compound	system	theory	remark	d_SAM (top uncoated-surface atom to top adsorbate atom, excl. H) [Å]
bare Cu(111) surface	ordered monolayer of the sulfonic acid C6H6O3S (R-SO3H → RSO3* + ½ H2, R = phenyl), 5.21 molecules/nm², 2 per cell	rev-vdW-DF2	this kind of calculation missed its lab check	7.0
bare TiN(100)	ordered monolayer of the sulfonic acid C12H26O3S (R-SO3H → RSO3* + ½ H2, R = dodecyl), 4.48 molecules per nm², 2 per cell	rev-vdW-DF2	this kind of calculation missed its lab check	14.9
bare monoclinic HfO2(-111)	ordered monolayer of the sulfonic acid C4H10O3S (R-SO3H → RSO3* + H*, R = butyl, H* on a surface anion), 4.58 molecules per nm², 2 per cell	rev-vdW-DF2	this kind of calculation missed its lab check	7.1
bare rutile TiO2(110)	ordered monolayer of the thiol C8H18S (R-SH → RS* + H*, R = octyl, H* on a surface anion), 3.49 molecules per nm², 2 per cell	rev-vdW-DF2	this kind of calculation missed its lab check; sensitive to the slab's thickness; protons moved, so the layer isn't quite the equation's product	7.2
bare W(110) surface	ordered monolayer of the thiol C11H22S (R-SH → RS* + ½ H2, R = undec-10-enyl), 3.54 molecules/nm², 1 per cell	rev-vdW-DF2	this kind of calculation missed its lab check	11.2